{"formula": "orthorhombic Hf₃CoNiSi₃", "sg": "Amm2", "case": "-1.6% isotropic strain within the (001) plane", "xc": "PBE", "longest center-to-vertex distance in the Hf coordination polyhedron [angstrom]": 3.401, "strain component in the direction normal to (001) [%]": 1.523}
{"formula": "orthorhombic LaScAl₂O₆", "sg": "Imm2", "xc": "revTPSS", "electron effective mass [mₑ]": 1.48}
{"formula": "NbW6", "sg": "C2/m", "xc": "GFN1-xTB (tight binding)", "V/N [Å³/atom]": 17}
{"formula": "rhombohedral Ge₂BiSbTe₅", "sg": "R3m", "case": "-0.5% isotropic strain within the (0001) plane", "xc": "rev-vdW-DF2", "strain energy E_s [meV atom⁻¹]": 0.477, "mean in-plane normal stress in the tension-positive convention [GPa]": -0.400}